Relaxed structures from a DFT study of interstitial N at the coincidence interface of Si-terminated NiSi2(111) with O-terminated α-quartz SiO2(0001)

They can include metastable forms and reference structures, such as a clean host or a free molecule. Learned potentials proposed many of the starting structures, and made any amorphous part.

A periodic cell (NNi37O48Si94), relaxed in r2SCAN with the first 33 atoms held:
180
Lattice="9.52 3.2978 0 -7.616 6.5957 0 -0.1953 -0.3357 27.5296" pbc="T T T"
Si -4.753 6.442 22.61
Si -0.022 7.899 22.603
Si -1.244 3.285 22.786
Si 3.394 4.51 22.949
O 3.27 1.289 23.214
O 0.032 6.485 23.381
O -1.68 4.636 23.582
O -0.311 2.35 23.738
O 7.643 2.522 23.679
O -5.038 5.407 23.823
O 2.839 5.8 23.769
O 3.867 3.497 24.172
Si -0.934 5.776 24.534
Si 3.783 1.877 24.675
Si 0.15 2.378 25.323
Si 2.154 5.787 25.291
Si 0.15 8.963 25.319
Si -5.512 5.615 25.396
Si 5.957 5.669 25.535
Ni -1.815 7.686 25.906
Ni 2.075 1.288 26.141
Ni 4.016 4.518 26.146
Ni 0.282 4.607 26.116
Ni 2.062 7.893 26.2
Ni -1.741 1.216 26.251
Ni -3.65 4.499 26.314
Si 5.871 3.309 26.742
Si 0.188 0.184 26.756
Si 2.116 3.443 26.841
Si -1.652 3.479 26.819
Si -3.659 6.703 26.821
Si 3.953 6.721 26.774
Si 0.157 6.785 26.802
Si -1.556 8.131 0.723
Si 4.184 4.816 0.846
Si 0.41 4.883 0.848
Si -1.526 1.581 0.925
Si 2.285 1.588 0.859
Si 2.276 8.18 0.896
Si -3.382 4.901 0.963
Ni 6.088 3.727 1.638
Ni 4.204 7.036 1.634
Ni 0.379 0.488 1.699
Ni -1.484 3.776 1.726
Ni 2.289 3.771 1.728
Ni -3.432 7.091 1.71
Ni 0.357 7.085 1.678
Si 4.188 2.67 2.435
Si 6.107 5.946 2.402
Si -5.338 5.959 2.397
Si -1.52 5.986 2.435
Si 2.274 5.98 2.394
Si 0.374 9.271 2.412
Si 0.397 2.669 2.453
Si 0.364 0.476 4.007
Si -1.517 3.776 4.021
Si 2.285 3.76 4.016
Si 6.076 3.763 3.958
Si -3.434 7.065 3.999
Si 0.374 7.077 3.981
Si 4.184 7.057 3.963
Ni -5.344 5.947 4.735
Ni 2.281 5.978 4.732
Ni 6.078 5.961 4.746
Ni 0.377 2.664 4.799
Ni 4.191 2.659 4.774
Ni -1.524 5.98 4.774
Ni 0.355 9.278 4.751
Si 2.284 1.529 5.531
Si -1.559 1.584 5.539
Si -3.439 4.863 5.519
Si 0.402 4.887 5.527
Si 4.173 4.867 5.506
Si 2.268 8.165 5.506
Si -1.528 8.168 5.557
Si 4.173 2.604 7.097
Si 0.367 2.664 7.113
Si 7.946 2.694 7.086
Si -1.495 5.987 7.105
Si 2.364 6.018 7.147
Si -5.351 5.84 7.162
Si 5.969 6.018 7.169
Ni 2.268 1.509 7.811
Ni -1.578 1.596 7.836
Ni 4.151 4.741 7.768
Ni -3.36 4.92 7.788
Ni 0.42 4.888 7.806
Ni 2.177 8.201 7.765
Ni -1.527 8.165 7.889
Si 0.338 0.455 8.549
Si 2.26 3.715 8.602
Si -1.517 3.795 8.553
Si 6.055 3.773 8.616
Si -3.431 7.045 8.631
Si 0.387 7.069 8.637
Ni 4.158 7.038 8.817
Si 4.111 5.02 10.065
Si 2.442 8.06 10.135
Si -1.544 1.524 10.182
Si 2.286 1.529 10.173
Si -3.587 4.724 10.154
Si 0.35 4.913 10.162
Si -1.523 8.192 10.285
Ni 0.412 0.388 10.771
Ni -1.511 3.784 10.79
Ni 2.181 3.739 10.858
Ni 5.988 3.821 10.874
Ni -3.42 6.965 10.898
Ni 0.441 7.142 10.906
Ni 4.182 7.059 11.43
Si 4.089 2.549 11.607
Si -1.444 5.986 11.643
Si 0.291 2.495 11.687
Si 7.976 2.757 11.739
Si 2.147 5.905 11.701
Si 6.117 5.934 11.745
Si -5.361 5.987 11.68
Ni 4.004 4.763 12.434
Si -1.71 3.412 13.077
N -0.479 2.179 13.256
Si 4.06 6.564 13.714
Si 8.355 3.982 13.781
Si 3.711 3.087 13.868
Si -0.942 5.438 13.885
O 2.229 2.973 14.549
O 0.525 5.045 14.523
O 2.872 7.337 14.54
O -0.016 -0.095 14.607
O 4.671 2.168 14.815
O 7.075 4.392 14.762
O 5.308 6.541 14.788
O -1.636 6.462 14.893
Si 1.345 3.982 15.461
Si 2.24 8.497 15.481
Si 6.176 5.446 15.634
Si -2.552 7.486 15.719
O 0.855 8 16.149
O -3.833 6.637 16.196
O 0.319 3.087 16.345
O 2.401 4.793 16.406
O -2.333 3.057 16.511
O 5.096 4.618 16.519
O -6.252 5.663 16.625
O -1.679 7.999 16.972
Si -0.959 3.27 17.336
Si -4.894 6.18 17.318
Si 3.709 4.662 17.374
Si -0.139 8.233 17.404
O -0.829 4.774 17.908
O 7.584 3.134 17.996
O 2.431 0.87 18.244
O 3.59 3.286 18.206
O -4.359 4.939 18.219
O 3.763 5.95 18.338
O 0.266 7.142 18.519
O -0.979 2.213 18.553
Si 3.028 2.079 19.13
Si -0.307 5.748 19.095
Si 7.944 4.152 19.2
Si 4.337 7.209 19.176
O 3.083 7.999 19.805
O 0.913 5.078 19.924
O 4.26 1.54 20.031
O 1.774 2.598 19.999
O -1.603 6.07 19.985
O -0.425 0.216 20.105
O 6.622 4.438 20.106
O -4.191 3.395 20.337
Si 2.319 8.962 20.845
Si 1.121 3.779 20.879
Si -2.468 7.082 20.883
Si 5.882 5.423 21.17
O -0.359 3.471 21.441
O -3.474 6.087 21.686
O -6.11 6.453 21.739
O 1.282 8.032 21.667
O -1.426 7.957 21.779
O 4.623 4.739 21.931
O 2.129 3.996 22.11
O -2.607 2.565 22.324

A periodic cell (NNi37O48Si94), relaxed in r2SCAN with the first 33 atoms held:
180
Lattice="9.52 3.2978 0 -7.616 6.5957 0 -0.1953 -0.3357 27.5296" pbc="T T T"
Si -4.753 6.442 22.61
Si -0.022 7.899 22.603
Si -1.244 3.285 22.786
Si 3.394 4.51 22.949
O 3.27 1.289 23.214
O 0.032 6.485 23.381
O -1.68 4.636 23.582
O -0.311 2.35 23.738
O 7.643 2.522 23.679
O -5.038 5.407 23.823
O 2.839 5.8 23.769
O 3.867 3.497 24.172
Si -0.934 5.776 24.534
Si 3.783 1.877 24.675
Si 0.15 2.378 25.323
Si 2.154 5.787 25.291
Si 0.15 8.963 25.319
Si -5.512 5.615 25.396
Si 5.957 5.669 25.535
Ni -1.815 7.686 25.906
Ni 2.075 1.288 26.141
Ni 4.016 4.518 26.146
Ni 0.282 4.607 26.116
Ni 2.062 7.893 26.2
Ni -1.741 1.216 26.251
Ni -3.65 4.499 26.314
Si 5.871 3.309 26.742
Si 0.188 0.184 26.756
Si 2.116 3.443 26.841
Si -1.652 3.479 26.819
Si -3.659 6.703 26.821
Si 3.953 6.721 26.774
Si 0.157 6.785 26.802
Si -1.554 8.158 0.723
Si 4.189 4.846 0.845
Si 0.417 4.913 0.847
Si -1.518 1.615 0.928
Si 2.286 1.615 0.86
Si 2.279 8.214 0.896
Si -3.379 4.935 0.964
Ni 6.095 3.766 1.64
Ni 4.204 7.072 1.631
Ni 0.383 0.521 1.712
Ni -1.473 3.814 1.724
Ni 2.297 3.805 1.722
Ni -3.428 7.126 1.709
Ni 0.359 7.12 1.673
Si 4.196 2.707 2.435
Si -5.331 5.997 2.404
Si -1.516 6.026 2.439
Si 2.275 6.018 2.39
Si 6.114 5.993 2.395
Si 0.377 9.306 2.416
Si 0.407 2.709 2.455
Si 0.368 0.532 4.021
Si -1.499 3.844 4.021
Si 2.298 3.82 4.01
Si 6.082 3.835 3.958
Si -3.426 7.125 4
Si 0.376 7.14 3.976
Si 4.185 7.123 3.958
Ni 2.278 6.04 4.723
Ni 6.091 6.051 4.731
Ni 0.402 2.73 4.8
Ni 4.204 2.723 4.77
Ni 7.962 2.74 4.761
Ni -5.335 6.009 4.751
Ni -1.514 6.045 4.779
Si 2.305 1.594 5.549
Si -1.55 1.658 5.516
Si 4.187 4.944 5.469
Si 0.407 4.954 5.542
Si 2.269 8.23 5.495
Si -3.426 4.946 5.551
Si -1.53 8.229 5.585
Si 0.393 2.748 7.114
Si 4.191 2.708 7.094
Si 7.933 2.78 7.097
Si -1.479 6.088 7.115
Si 2.36 6.121 7.131
Si 5.998 6.141 7.145
Si -5.338 5.935 7.18
Ni 4.18 4.876 7.709
Ni 2.169 8.301 7.746
Ni 2.305 1.604 7.84
Ni -1.569 1.693 7.79
Ni -3.331 5.042 7.842
Ni 0.423 4.972 7.833
Ni -1.548 8.246 7.95
Si 0.352 0.557 8.55
Si 2.309 3.836 8.566
Si -1.509 3.871 8.556
Si 6.063 3.883 8.593
Si 0.395 7.175 8.648
Si -3.425 7.146 8.762
Ni 4.164 7.204 8.807
Si 4.153 5.237 9.964
Si -1.508 1.643 10.118
Si 2.437 8.23 10.119
Si 2.357 1.702 10.185
Si -3.522 4.935 10.21
Si 0.381 5.038 10.18
Si -1.519 8.338 10.357
Ni 0.435 0.584 10.785
Ni -1.503 3.861 10.78
Ni 2.291 3.957 10.814
Ni 6.024 3.996 10.837
Ni 0.451 7.278 10.914
Ni -3.384 7.158 11.101
Ni 4.254 7.376 11.419
Si 0.433 2.768 11.546
Si -3.325 2.808 11.717
Si 4.186 2.864 11.7
Si 8.006 2.916 11.697
Si -1.375 6.066 11.704
Si 2.191 6.099 11.706
Si -5.498 6.22 11.938
Ni 4.13 5.084 12.219
N -4.508 6.993 13.029
Si -1.362 3.066 13.072
Si 4.032 6.924 13.611
Si 3.462 1.907 13.706
Si 7.998 4.089 13.772
Si -0.835 5.179 13.879
O 0.707 4.923 14.415
O 2.851 7.707 14.428
O 2.255 2.703 14.496
O -0.254 0.202 14.625
O 4.702 1.738 14.754
O 6.707 4.26 14.783
O 5.134 6.519 14.761
O -1.595 5.991 15.043
Si 1.447 3.81 15.367
Si 2.119 8.764 15.421
Si 6.032 5.472 15.641
Si -2.509 7.122 15.74
O 0.791 8.094 16.052
O 0.326 3.03 16.261
O -2.318 3.06 16.329
O 2.467 4.646 16.314
O -3.839 6.39 16.256
O -6.403 5.9 16.6
O 5.087 4.743 16.718
O -1.682 7.776 16.956
Si -0.975 3.2 17.23
Si -4.978 6.067 17.331
Si 3.647 4.568 17.426
Si -0.162 8.133 17.362
O -0.858 4.656 17.914
O 7.468 2.985 18.064
O 3.557 3.132 18.145
O -4.587 4.678 18.066
O 2.498 0.69 18.37
O -1.049 2.084 18.39
O 0.348 6.995 18.384
O 3.513 5.762 18.505
Si -0.306 5.676 19.047
Si 3.027 1.991 19.158
Si 7.899 4.083 19.166
Si 4.189 7.067 19.183
O 3.032 7.973 19.821
O 0.896 5.027 19.913
O -1.591 6.099 19.924
O 1.763 2.548 19.994
O -0.429 0.217 20.074
O 4.273 1.561 20.086
O 6.621 4.427 20.11
O -4.249 3.346 20.304
Si 2.306 8.975 20.843
Si 1.126 3.742 20.873
Si -2.454 7.066 20.881
Si 5.875 5.414 21.163
O -0.355 3.444 21.442
O -3.466 6.075 21.686
O -6.106 6.457 21.727
O 1.278 8.05 21.675
O -1.419 7.938 21.781
O 4.634 4.725 21.947
O 2.14 3.987 22.095
O -2.617 2.591 22.307

A periodic cell (NNi37O48Si94), relaxed in r2SCAN with the first 33 atoms held:
180
Lattice="9.52 3.2978 0 -7.616 6.5957 0 -0.1953 -0.3357 27.5296" pbc="T T T"
Si -4.753 6.442 22.61
Si -0.022 7.899 22.603
Si -1.244 3.285 22.786
Si 3.394 4.51 22.949
O 3.27 1.289 23.214
O 0.032 6.485 23.381
O -1.68 4.636 23.582
O -0.311 2.35 23.738
O 7.643 2.522 23.679
O -5.038 5.407 23.823
O 2.839 5.8 23.769
O 3.867 3.497 24.172
Si -0.934 5.776 24.534
Si 3.783 1.877 24.675
Si 0.15 2.378 25.323
Si 2.154 5.787 25.291
Si 0.15 8.963 25.319
Si -5.512 5.615 25.396
Si 5.957 5.669 25.535
Ni -1.815 7.686 25.906
Ni 2.075 1.288 26.141
Ni 4.016 4.518 26.146
Ni 0.282 4.607 26.116
Ni 2.062 7.893 26.2
Ni -1.741 1.216 26.251
Ni -3.65 4.499 26.314
Si 5.871 3.309 26.742
Si 0.188 0.184 26.756
Si 2.116 3.443 26.841
Si -1.652 3.479 26.819
Si -3.659 6.703 26.821
Si 3.953 6.721 26.774
Si 0.157 6.785 26.802
Si -1.538 8.136 0.721
Si 4.206 4.822 0.842
Si 0.433 4.889 0.846
Si -1.498 1.587 0.923
Si 2.308 1.595 0.857
Si 2.302 8.187 0.892
Si -3.362 4.905 0.961
Ni 6.116 3.735 1.629
Ni 4.226 7.04 1.635
Ni 0.41 0.496 1.698
Ni -1.458 3.782 1.714
Ni 2.316 3.78 1.725
Ni -3.408 7.094 1.704
Ni 0.384 7.093 1.667
Si 0.425 2.679 2.446
Si 4.218 2.676 2.421
Si -5.31 5.964 2.397
Si -1.49 5.993 2.421
Si 2.297 5.989 2.395
Si 6.136 5.955 2.391
Si 0.405 9.278 2.399
Si 6.116 3.779 3.946
Si 0.407 0.491 4.003
Si -1.472 3.793 4.007
Si 2.328 3.774 4.011
Si -3.391 7.071 3.991
Si 0.419 7.095 3.967
Si 4.22 7.068 3.96
Ni -5.301 5.955 4.739
Ni -1.469 5.994 4.749
Ni 2.315 5.992 4.737
Ni 6.127 5.982 4.728
Ni 0.397 9.295 4.731
Ni 0.42 2.686 4.785
Ni 4.238 2.666 4.753
Si 2.328 1.545 5.511
Si -1.512 1.6 5.527
Si -3.38 4.882 5.502
Si 0.443 4.9 5.542
Si 4.222 4.88 5.47
Si -1.476 8.178 5.538
Si 2.305 8.183 5.497
Si 4.239 2.611 7.073
Si 0.428 2.673 7.099
Si 8.002 2.711 7.064
Si -1.413 6.007 7.079
Si 2.43 6.038 7.15
Si 6.034 6.042 7.146
Si -5.288 5.841 7.165
Ni 4.228 4.75 7.717
Ni 2.328 1.526 7.782
Ni -1.507 1.606 7.815
Ni -3.26 4.948 7.769
Ni 0.471 4.892 7.838
Ni 2.215 8.226 7.759
Ni -1.459 8.171 7.87
Si 0.411 0.469 8.571
Si 2.346 3.746 8.552
Si -1.459 3.79 8.565
Si 6.12 3.785 8.582
Si -3.367 7.076 8.606
Si 0.45 7.089 8.655
Ni 4.229 7.078 8.682
Si 4.208 5.05 10.011
Si 2.377 1.603 10.119
Si -3.469 4.806 10.092
Si 2.523 8.126 10.101
Si -1.463 1.514 10.153
Si 0.416 4.926 10.196
Si -1.435 8.196 10.274
Ni 0.511 0.459 10.825
Ni -1.483 3.741 10.807
Ni 2.326 3.824 10.8
Ni 6.051 3.817 10.831
Ni -3.35 7.031 10.87
Ni 0.524 7.16 10.929
Ni 4.332 7.038 11.172
Si 0.476 2.65 11.596
Si 4.178 2.633 11.565
Si 8.038 2.799 11.727
Si 2.269 5.949 11.701
Si 6.24 5.892 11.745
Si -1.396 5.977 11.659
Si -5.242 6.066 11.754
Ni 4.13 4.894 12.482
N -5.029 4.852 12.866
Si -1.332 3.021 13.114
Si 8.086 4.002 13.809
Si 4.06 6.838 13.838
Si 3.751 3.123 13.882
Si -0.991 5.231 13.898
O -0.155 0.022 14.571
O 2.258 3.066 14.558
O 0.489 5.087 14.61
O 4.62 2.002 14.697
O 2.765 7.35 14.719
O 6.833 4.185 14.873
O -1.879 6.159 14.873
O 5.273 6.506 14.888
Si 1.322 4.004 15.503
Si 2.084 8.605 15.483
Si 6.062 5.362 15.71
Si -2.687 7.32 15.652
O 0.658 8.112 16.056
O -4.043 6.623 16.164
O 0.288 3.028 16.299
O -2.354 2.915 16.526
O 2.3 4.794 16.526
O 4.978 4.573 16.61
O -6.491 5.804 16.691
O -1.81 7.841 16.905
Si -0.976 3.15 17.326
Si -5.047 6.134 17.322
Si -0.29 8.167 17.355
Si 3.608 4.595 17.472
O -0.884 4.636 17.947
O 7.384 3.019 18.067
O -4.509 4.798 18.081
O 3.493 3.167 18.198
O 2.402 0.735 18.382
O 0.221 7.029 18.38
O -0.959 2.055 18.503
O 3.686 5.81 18.517
Si -0.337 5.678 19.059
Si 2.983 1.999 19.186
Si 7.886 4.058 19.201
Si 4.298 7.143 19.19
O 3.084 7.966 19.839
O 0.9 5.048 19.9
O 1.738 2.547 20.047
O -1.611 6.066 19.962
O -0.473 0.13 20.096
O 4.251 1.537 20.075
O 6.607 4.433 20.129
O -4.153 3.417 20.323
Si 1.113 3.771 20.883
Si -2.462 7.065 20.888
Si 2.319 8.937 20.862
Si 5.883 5.438 21.175
O -0.372 3.48 21.441
O -3.465 6.074 21.701
O -6.11 6.457 21.734
O 1.305 8.004 21.703
O -1.414 7.948 21.768
O 4.614 4.765 21.93
O 2.126 4.005 22.107
O -2.612 2.566 22.337

A periodic cell (NNi37O48Si94), relaxed in r2SCAN with the first 33 atoms held:
180
Lattice="9.52 3.2978 0 -7.616 6.5957 0 -0.1953 -0.3357 27.5296" pbc="T T T"
Si -4.753 6.442 22.61
Si -0.022 7.899 22.603
Si -1.244 3.285 22.786
Si 3.394 4.51 22.949
O 3.27 1.289 23.214
O 0.032 6.485 23.381
O -1.68 4.636 23.582
O -0.311 2.35 23.738
O 7.643 2.522 23.679
O -5.038 5.407 23.823
O 2.839 5.8 23.769
O 3.867 3.497 24.172
Si -0.934 5.776 24.534
Si 3.783 1.877 24.675
Si 0.15 2.378 25.323
Si 2.154 5.787 25.291
Si 0.15 8.963 25.319
Si -5.512 5.615 25.396
Si 5.957 5.669 25.535
Ni -1.815 7.686 25.906
Ni 2.075 1.288 26.141
Ni 4.016 4.518 26.146
Ni 0.282 4.607 26.116
Ni 2.062 7.893 26.2
Ni -1.741 1.216 26.251
Ni -3.65 4.499 26.314
Si 5.871 3.309 26.742
Si 0.188 0.184 26.756
Si 2.116 3.443 26.841
Si -1.652 3.479 26.819
Si -3.659 6.703 26.821
Si 3.953 6.721 26.774
Si 0.157 6.785 26.802
Si -1.524 8.113 0.726
Si 4.218 4.797 0.843
Si 0.443 4.862 0.848
Si -1.487 1.558 0.925
Si 2.32 1.57 0.859
Si 2.312 8.155 0.894
Si -3.348 4.878 0.962
Ni 6.13 3.705 1.633
Ni 4.239 7.012 1.631
Ni 0.422 0.46 1.689
Ni -1.446 3.751 1.717
Ni 2.329 3.75 1.723
Ni -3.392 7.068 1.704
Ni 0.402 7.056 1.68
Si 0.439 2.641 2.437
Si 4.232 2.647 2.425
Si -5.295 5.931 2.392
Si 6.147 5.921 2.395
Si -1.478 5.96 2.427
Si 2.32 5.952 2.406
Si 0.419 9.242 2.401
Si 0.432 0.426 3.995
Si -1.455 3.738 4.011
Si 2.349 3.719 4.01
Si 6.139 3.728 3.952
Si -3.366 7.027 3.991
Si 0.449 7.031 3.981
Si 4.245 7.016 3.959
Ni -5.269 5.904 4.73
Ni 6.144 5.928 4.73
Ni 0.425 9.23 4.736
Ni 0.441 2.612 4.769
Ni 4.257 2.624 4.757
Ni -1.453 5.941 4.762
Ni 2.359 5.925 4.757
Si -1.495 1.535 5.521
Si 2.356 1.488 5.509
Si -3.362 4.819 5.519
Si 0.468 4.827 5.511
Si 4.263 4.819 5.529
Si -1.459 8.127 5.54
Si 2.344 8.121 5.496
Si 4.262 2.547 7.077
Si 0.457 2.583 7.079
Si -1.396 5.93 7.082
Si 6.071 5.967 7.149
Si 0.424 9.221 7.072
Si -5.247 5.772 7.152
Si 2.485 5.942 7.164
Ni 2.36 1.449 7.786
Ni -1.493 1.525 7.804
Ni 4.303 4.664 7.809
Ni 0.508 4.785 7.786
Ni -3.243 4.863 7.798
Ni 2.279 8.138 7.756
Ni -1.444 8.111 7.871
Si 0.438 0.397 8.54
Si -1.424 3.708 8.541
Si 2.375 3.66 8.562
Si -3.347 6.995 8.611
Si 0.473 6.981 8.555
Si 6.183 3.69 8.702
Ni 4.281 6.973 8.801
Si -1.426 1.461 10.117
Si 2.409 1.486 10.134
Si 0.451 4.792 10.131
Si 4.247 4.957 10.103
Si 2.573 7.988 10.101
Si -3.467 4.693 10.157
Si -1.436 8.097 10.228
Ni 0.507 0.372 10.788
Ni -1.444 3.657 10.78
Ni 2.346 3.712 10.809
Ni 0.527 7.007 10.796
Ni -3.329 6.932 10.882
Ni 6.149 3.736 11.044
Ni 4.293 7.038 11.405
Si 0.602 9.112 11.534
Si 4.175 2.514 11.64
Si 0.475 2.562 11.588
Si -1.37 5.894 11.596
Si -3.278 2.645 11.743
Si 2.231 5.863 11.688
Si -5.265 5.959 11.687
Ni 4.081 4.794 12.487
N 7.236 3.113 12.753
Si -1.327 3.036 13.127
Si 4.035 6.734 13.663
Si -0.933 5.265 13.839
Si 3.753 3.099 13.924
Si 7.88 4.131 13.937
O 2.836 7.613 14.381
O -0.29 0.13 14.541
O 0.556 5.113 14.531
O 2.264 3.043 14.618
O 4.652 2.076 14.816
O -1.775 6.258 14.788
O 5.241 6.709 14.782
O 6.787 4.423 15.108
Si 2.135 8.722 15.355
Si 1.31 4.028 15.491
Si -2.559 7.358 15.67
Si 5.995 5.664 15.782
O 0.843 8.083 16.085
O 0.206 3.1 16.25
O -3.849 6.582 16.22
O 2.239 4.845 16.542
O -6.355 5.915 16.487
O -2.441 3.27 16.568
O 4.896 4.927 16.693
O -1.642 7.854 16.898
Si -1.011 3.301 17.32
Si -4.979 6.166 17.279
Si -0.137 8.206 17.363
Si 3.531 4.714 17.52
O 7.495 3.076 18.038
O -0.771 4.754 17.96
O -4.581 4.797 18.065
O 3.534 3.238 18.169
O 2.443 0.791 18.316
O -1.028 2.163 18.457
O 0.335 7.119 18.459
O 3.502 5.876 18.629
Si 2.999 2.059 19.142
Si -0.276 5.776 19.107
Si 7.875 4.153 19.182
Si 4.208 7.208 19.216
O 3.043 8.129 19.809
O -1.602 6.147 19.94
O 1.733 2.615 19.975
O 0.91 5.127 19.997
O 4.239 1.591 20.07
O 6.551 4.509 20.058
O -0.509 0.284 20.157
O -4.244 3.471 20.35
Si 1.117 3.79 20.892
Si -2.477 7.111 20.882
Si 2.276 9.045 20.875
Si 5.848 5.482 21.155
O -0.365 3.473 21.442
O -3.484 6.095 21.665
O 1.277 8.053 21.672
O -6.136 6.506 21.774
O -1.433 7.963 21.794
O 4.609 4.774 21.927
O 2.135 3.965 22.12
O -2.616 2.589 22.302

A periodic cell (NNi37O48Si94), relaxed in r2SCAN with the first 33 atoms held:
180
Lattice="9.52 3.2978 0 -7.616 6.5957 0 -0.1953 -0.3357 27.5296" pbc="T T T"
Si -4.753 6.442 22.61
Si -0.022 7.899 22.603
Si -1.244 3.285 22.786
Si 3.394 4.51 22.949
O 3.27 1.289 23.214
O 0.032 6.485 23.381
O -1.68 4.636 23.582
O -0.311 2.35 23.738
O 7.643 2.522 23.679
O -5.038 5.407 23.823
O 2.839 5.8 23.769
O 3.867 3.497 24.172
Si -0.934 5.776 24.534
Si 3.783 1.877 24.675
Si 0.15 2.378 25.323
Si 2.154 5.787 25.291
Si 0.15 8.963 25.319
Si -5.512 5.615 25.396
Si 5.957 5.669 25.535
Ni -1.815 7.686 25.906
Ni 2.075 1.288 26.141
Ni 4.016 4.518 26.146
Ni 0.282 4.607 26.116
Ni 2.062 7.893 26.2
Ni -1.741 1.216 26.251
Ni -3.65 4.499 26.314
Si 5.871 3.309 26.742
Si 0.188 0.184 26.756
Si 2.116 3.443 26.841
Si -1.652 3.479 26.819
Si -3.659 6.703 26.821
Si 3.953 6.721 26.774
Si 0.157 6.785 26.802
Si -1.552 8.153 0.717
Si 4.189 4.845 0.841
Si 0.418 4.912 0.844
Si -1.517 1.612 0.922
Si 2.292 1.617 0.855
Si 2.284 8.212 0.892
Si -3.379 4.929 0.96
Ni 6.095 3.759 1.624
Ni 4.207 7.069 1.629
Ni 0.39 0.523 1.694
Ni -1.474 3.808 1.712
Ni 2.297 3.807 1.718
Ni -3.425 7.12 1.698
Ni 0.366 7.119 1.664
Si 0.408 2.707 2.443
Si 4.195 2.702 2.414
Si -5.329 5.995 2.393
Si -1.509 6.021 2.415
Si 2.278 6.017 2.388
Si 6.116 5.983 2.38
Si 0.384 9.307 2.392
Si 6.083 3.822 3.938
Si 0.379 0.534 4
Si -1.497 3.836 4.005
Si 2.296 3.82 4.001
Si -3.422 7.115 3.983
Si 0.388 7.139 3.963
Si 4.191 7.116 3.954
Ni 4.198 2.71 4.741
Ni 7.979 2.748 4.72
Ni -5.33 6.003 4.735
Ni -1.501 6.039 4.742
Ni 2.285 6.041 4.726
Ni 6.097 6.03 4.709
Ni 0.398 2.728 4.783
Si 4.191 4.928 5.442
Si 2.298 1.589 5.525
Si -1.545 1.651 5.512
Si -3.411 4.93 5.498
Si 0.412 4.949 5.528
Si -1.514 8.229 5.52
Si 2.27 8.235 5.489
Si 0.388 2.743 7.098
Si 4.185 2.671 7.06
Si 7.947 2.784 7.053
Si -1.461 6.076 7.071
Si 2.382 6.116 7.135
Si 5.99 6.113 7.124
Si -5.331 5.913 7.161
Ni 4.185 4.815 7.673
Ni 2.164 8.311 7.744
Ni 2.283 1.591 7.815
Ni -1.563 1.68 7.794
Ni -3.304 5.015 7.766
Ni 0.429 4.963 7.817
Ni -1.516 8.246 7.843
Si 2.31 3.819 8.55
Si 0.35 0.552 8.554
Si -1.499 3.863 8.552
Si 6.068 3.852 8.577
Si -3.405 7.141 8.619
Ni 4.179 7.138 8.622
Si 0.387 7.168 8.615
Si 4.163 5.176 9.922
Si -1.539 1.626 10.132
Si -3.502 4.894 10.111
Si 2.434 8.247 10.082
Si 2.361 1.677 10.18
Si 0.366 5.024 10.174
Si -1.519 8.315 10.269
Ni 0.428 0.583 10.794
Ni -1.523 3.84 10.791
Ni 2.277 3.934 10.791
Ni 5.997 3.934 10.821
Ni -3.368 7.115 10.878
Ni 0.437 7.275 10.876
Ni 4.232 7.256 11.157
Si 0.432 2.768 11.568
Si -5.317 6.137 11.633
Si 2.236 6.142 11.57
Si 4.101 2.709 11.72
Si -3.358 2.787 11.735
Si 7.962 2.904 11.69
Si -1.413 6.065 11.683
Ni 4.139 5.074 12.187
Si -1.371 3.072 13.097
Si 8.07 4.045 13.806
Si -0.891 5.233 13.905
Si 3.639 2.978 14.004
N 3.854 4.636 14.134
Si 3.969 6.282 14.101
O -0.181 -0.013 14.515
O 2.85 7.394 14.521
O 2.132 2.734 14.635
O 0.584 4.98 14.598
O 4.647 1.977 14.815
O 6.868 4.258 14.915
O -1.719 6.187 14.903
O 5.346 6.631 14.906
Si 2.156 8.591 15.403
Si 1.355 3.86 15.52
Si -2.567 7.297 15.713
Si 6.098 5.438 15.756
O 0.801 8.035 16.081
O -3.868 6.525 16.24
O 0.284 2.991 16.381
O -2.325 3.013 16.55
O 2.345 4.672 16.528
O -6.363 5.79 16.553
O 5.063 4.703 16.75
O -1.678 7.837 16.948
Si -4.975 6.094 17.311
Si -0.969 3.208 17.384
Si -0.16 8.173 17.375
Si 3.639 4.573 17.506
O 7.514 3.058 18.021
O -0.827 4.708 17.956
O -4.529 4.742 18.093
O 3.583 3.132 18.216
O 2.422 0.715 18.347
O 0.314 7.077 18.463
O -1.01 2.145 18.591
O 3.584 5.792 18.559
Si -0.284 5.719 19.096
Si 2.997 1.975 19.174
Si 7.903 4.082 19.213
Si 4.265 7.107 19.204
O 0.929 5.058 19.941
O 3.09 7.976 19.86
O 1.744 2.548 20.013
O -1.575 6.081 19.986
O -0.449 0.163 20.108
O 4.233 1.501 20.096
O 6.599 4.376 20.14
O -4.163 3.372 20.311
Si 1.125 3.754 20.885
Si -2.458 7.054 20.907
Si 2.32 8.951 20.869
Si 5.887 5.408 21.172
O -0.36 3.469 21.446
O -3.459 6.055 21.716
O -6.112 6.469 21.744
O 1.297 8.016 21.697
O -1.427 7.952 21.79
O 4.619 4.752 21.94
O 2.137 3.972 22.114
O -2.605 2.561 22.326
